First-principles data

HSE06 hybrid DFT predicts that P at an interstitial site in sinoite (Si2ON2) has a minimum P–Si interatomic distance in charge state -3 of 2.07 angstrom.